Simulation summary

At the RPBE level, TaNb₂W₈ in C2/m, monoclinic (remark: +2.37 eV and +2.90 eV on other faces) shows a DFT-RPBE ΔΔE_ads(C − O) of 2.37 eV. According to RPBE, ε-CoSi (remark: +2.85 eV on another face) has a DFT-RPBE ΔΔE_ads(C − O) of 3.06 eV.